crystal; system; functional; remark; result
the reaction CH3CCH* → CH2CCH* + H* on Co/Si-terminated CoSi2(110); -; rev-vdW-DF2; this method missed its lab check; "intrinsic activation energy of the surface step, from the adsorbed reactant 1.16 eV; energy of the activated complex relative to the reactant in the gas phase -1.36 eV"
reaction ScCp2Cl* → ScCp2* + Cl* on Sc/Si-terminated ScSi(010) (axes c < a < b); -; r²SCAN+rVV10//rev-vdW-DF2; this method puts whole depositions too far uphill; reaction energy with each species adsorbed separately -0.07 eV
RuAl (CsCl prototype), Σ3 (111)[11̄0] symmetric tilt grain boundary, Zn on Al site; one solute per 0.62 nm² of boundary area; PBEsol; "not checked against measurements; the fracture surfaces are metastable"; change in ideal work of separation per segregant atom, Rice-Wang thermodynamic model, segregant at its most favourable site on either fracture surface (negative if embrittling) -0.27 eV
Si₀.₅Ge₀.₅(100) with Si–OH and Ge–H on every dimer, alternating sides along the dimer row; "O atom (bonded to Ru, and to Si of the surface; one of 2 alike) of intact adsorbed RuO4, surface coverage 0.82 nm⁻²"; r²SCAN ΔSCF on r²SCAN+rVV10 geometries; "not checked against measurements; one random arrangement of the alloy; at best metastable, as a reacted form is lower; a bond of the surface opens"; ΔBE_initial(O 1s) vs. O bonded to Ru in RuO₄(g) -2.54 eV